DFT results

According to PBEsol, ReIrP (space group F-43m) (wavelength: 450, thickness: 10) has a lowest plasma energy E_p over electric-field directions of 8.22 eV, a reflectance at 450 nm of 53 %, a localised surface plasmon Q factor (−ε_1/ε_2) for 450 nm light of 0.56, a CIELAB lightness of 90, a CIELAB a* of -6 and a b* of 22.

At the r2SCAN+rVV10 level, HfBO (space group P-3m1) shows a lowest plasma energy E_p over electric-field directions of 0.30 eV, a fraction of incident solar radiation absorbed by a flat surface of 67 %, a localised surface plasmon Q factor (−ε_1/ε_2) for 633 nm light of 0.00, a reflectance at 633 nm of 26 % and a variation of reflectance R with polarisation at 633 nm of 11 points.

According to r2SCAN+rVV10, NaB2N2 (space group Pmc21) has a lowest plasma energy E_p over electric-field directions of 0.94 eV, a fraction of incident solar radiation absorbed by a flat surface of 43 %, a localised surface plasmon Q factor (−ε_1/ε_2) for 633 nm light of 0.00 and a reflectance at 633 nm of 66 %.

At the r2SCAN+rVV10 level, Ca3ZrN4 (space group I4/mmm) shows a lowest plasma energy E_p over electric-field directions of 1.56 eV, a fraction of incident solar radiation absorbed by a flat surface of 59 % and a visible light transmittance of a 20 nm thick film of 49 %.